Simulation summary

With r²SCAN+rVV10//rev-vdW-DF2, we obtain for Hacac* → acac* + H* on the Ru(101̄1) surface (Hacac: acetylacetone (enol), acac: acetylacetonate) (remark: not checked against measurements) a reaction energy (each species adsorbed separately) of -1.02 eV.